Computed values

formula; space group; functional; ΔEf [eV/atom]; experiment
rhombohedral aluminium carbide; R-3m; r2SCAN+D3(BJ)-ATM; -0.27; formation enthalpy = -51.55 kcal/mol (298 K)